At the PBEsol0 level, orthorhombic CdTiO$_2$Cl$_2$ (No. 25) shows a calculated E$_{gap}$ of 4.08 eV.
At the r2SCAN+D3(BJ) level, trigonal HfSSe (No. 156) (+1.5% biaxial strain in the (0001) plane) shows a perpendicular strain ε$_⊥$ along the (0001) normal of -0.674 %.
At the AM05 level, orthorhombic Lu$_2$CoRu$_5$B$_4$ (No. 65) shows a cell volume per atom of 12.3 Å^3/atom.
At the PBEsol level, monoclinic Ag$_2$H$_2$OSe (No. 6) shows a calculated E$_{gap}$ of 0.00 eV.